First-principles data

crystal & case & method & remark & NQCC C_Q for ¹⁷O [MHz] \\
\hline
amorphous InGaZnO4 of low density (4.75 g/cm³) & O atom (bonded to 2 In and 1 Zn; 3.41 Å from the defect) at interstitial H (charge -1; as H on metal; nearest metals In at 1.8 Å, Ga at 2.7 Å, Zn at 2.8 Å, Ga at 3.1 Å and In at 3.3 Å) & HSE06 on r2SCAN geometries & such values missed their lab check; a learned potential made the glass; usually not the lowest form at this charge & 5.54 \\